First-principles data

r2SCAN with half a core hole predicts that an O atom (neighbours In at 2.06 Å (which has 6 O), In at 2.06 Å (7 O), In at 2.08 Å (6 O)) in amorphous In-Ga oxide (In:Ga = 2:1) (defect-free, quenched sample 7, 1 eV broadening, energy scale calibrated to ZnO's measured peak) (remark: such values missed their lab check; a learned potential made the glass) has an E_onset (O K-edge, σ = 0.25 Mb) of 531.29 eV, an O K-edge XAS centroid (528–548 eV) of 538.62 eV, a 1st peak energy in O K-XANES (of 5 peaks) of 532.9 eV, an energy of the 2nd of 5 peaks in the O K-edge XANES of 534.8 eV, an energy of the 3rd of 5 absorption maxima at the oxygen K edge of 537.2 eV and an E_peak (O K-edge XAS, peak 4 of 5) of 538.7 eV.
r2SCAN with half a core hole gives an O atom (neighbours Ga at 1.86 Å (which has 4 O), Zn at 1.98 Å (4 O), Zn at 2.06 Å (4 O), In at 2.25 Å (6 O)) in amorphous In-Ga-Zn oxide (In:Ga:Zn = 2:1:3) (defect-free, quenched sample 6, 1 eV broadening, energy scale calibrated to ZnO's measured peak) (remark: such values missed their lab check; a learned potential made the glass) an E_onset (O K-edge, σ = 0.25 Mb) of 532.52 eV, an O K-edge XAS centroid (528–548 eV) of 538.74 eV, a 1st peak energy in O K-XANES (of 2 peaks) of 535.4 eV and an energy of the 2nd of 2 peaks in the O K-edge XANES of 538.3 eV.
r2SCAN with a full core hole predicts that an O atom (neighbours Ga at 1.83 Å (which has 4 O), Ga at 1.90 Å (5 O), Zn at 2.20 Å (5 O)) in amorphous phase of In-Ga-Zn-O with 1:4:1 cation stoichiometry (defect-free, quenched sample 4, rearranged to a lower form, 1 eV broadening, energy scale calibrated to ZnO's measured peak) (remark: such values missed their lab check; a learned potential made the glass) has an E_onset (O K-edge, σ = 0.25 Mb) of 532.22 eV, an O K-edge XAS centroid (528–548 eV) of 538.47 eV, a 1st peak energy in O K-XANES (of 3 peaks) of 534.9 eV, an energy of the 2nd of 3 peaks in the O K-edge XANES of 539.8 eV and an energy of the 3rd of 3 absorption maxima at the oxygen K edge of 541.5 eV.
r2SCAN with a full core hole predicts that an O atom (neighbours Ga at 2.01 Å (which has 5 O), In at 2.11 Å (5 O), In at 2.17 Å (6 O); 2.05 Å from the defect) at an O vacancy (charge +2; the missing O was bonded to 3 In and 1 Ga; nearest metals In at 2.0 Å, In at 2.2 Å, Ga at 2.8 Å, In at 2.8 Å and In at 3.5 Å) in amorphous InGaZnO4 (cooled at 270 K/ps) (1 eV broadening, energy scale calibrated to ZnO's measured peak) (remark: such values missed their lab check; a learned potential made the glass; the structure isn't a minimum in HSE06; includes a lasting rearrangement of the glass) has an E_onset (O K-edge, σ = 0.25 Mb) of 531.04 eV, an O K-edge XAS centroid (528–548 eV) of 538.28 eV, a 1st peak energy in O K-XANES (of 2 peaks) of 532.9 eV and an energy of the 2nd of 2 peaks in the O K-edge XANES of 541.5 eV.
r2SCAN with half a core hole gives an O atom (neighbours Ga at 1.96 Å (which has 5 O), In at 2.05 Å (5 O), In at 2.09 Å (6 O)) in amorphous phase of In-Ga-Zn-O with 2:3:1 cation stoichiometry (defect-free, quenched sample 2, 1 eV broadening, energy scale calibrated to ZnO's measured peak) (remark: such values missed their lab check; a learned potential made the glass) an E_onset (O K-edge, σ = 0.25 Mb) of 531.30 eV, an O K-edge XAS centroid (528–548 eV) of 538.84 eV, a 1st peak energy in O K-XANES (of 4 peaks) of 532.6 eV, an energy of the 2nd of 4 peaks in the O K-edge XANES of 537.5 eV, an energy of the 3rd of 4 absorption maxima at the oxygen K edge of 540.0 eV and an E_peak (O K-edge XAS, peak 4 of 4) of 545.8 eV.
r2SCAN with half a core hole predicts that an O atom (neighbours Ga at 1.88 Å (which has 4 O), Zn at 1.97 Å (4 O), Zn at 1.99 Å (4 O), Zn at 2.13 Å (5 O)) in amorphous In-Ga-Zn oxide (In:Ga:Zn = 1:1:2) (defect-free, quenched sample 8, 1 eV broadening, energy scale calibrated to ZnO's measured peak) (remark: such values missed their lab check; a learned potential made the glass) has an E_onset (O K-edge, σ = 0.25 Mb) of 532.59 eV, an O K-edge XAS centroid (528–548 eV) of 539.04 eV, a 1st peak energy in O K-XANES (of 3 peaks) of 535.0 eV, an energy of the 2nd of 3 peaks in the O K-edge XANES of 537.7 eV and an energy of the 3rd of 3 absorption maxima at the oxygen K edge of 542.6 eV.
LAK with a full core hole on r2SCAN geometries predicts that an O atom (neighbours Ga at 1.81 Å (which has 4 O), Zn at 2.04 Å (5 O), In at 2.11 Å (6 O)) in amorphous phase of In-Ga-Zn-O with 1:2:1 cation stoichiometry (defect-free, quenched sample 7, 1 eV broadening, energy scale calibrated to ZnO's measured peak) (remark: such values missed their lab check; a learned potential made the glass) has an E_onset (O K-edge, σ = 0.25 Mb) of 531.65 eV, an O K-edge XAS centroid (528–548 eV) of 538.09 eV, a 1st peak energy in O K-XANES (of 4 peaks) of 533.9 eV, an energy of the 2nd of 4 peaks in the O K-edge XANES of 536.1 eV, an energy of the 3rd of 4 absorption maxima at the oxygen K edge of 538.4 eV and an E_peak (O K-edge XAS, peak 4 of 4) of 540.8 eV.
r2SCAN with a full core hole predicts that the mean spectrum of 8 random O atoms in amorphous In-Zn oxide (In:Zn = 1:2) (defect-free, quenched sample 5, 1 eV broadening, energy scale calibrated to ZnO's measured peak) (remark: such values missed their lab check; a learned potential made the glass) has an E_onset (O K-edge, σ = 0.25 Mb) of 531.54 eV, an O K-edge XAS centroid (528–548 eV) of 538.39 eV, a 1st peak energy in O K-XANES (of 2 peaks) of 533.8 eV and an energy of the 2nd of 2 peaks in the O K-edge XANES of 537.9 eV.